When Sr3RuFe2O9 [P-3m1] (-1% biaxial strain in the (11-20) plane) is calculated with r²SCAN, the DOS near EF (about ±0.4 eV) is 0.191 states/eV per atom, the spin polarization around the Fermi energy is 3.01 %, the maximum site-projected spin moment is 3.518 Bohr magnetons, the E_strained − E_unstrained is 2.400 meV per atom and the direction-averaged in-plane stress σip (positive for tension) is -3.118 GPa.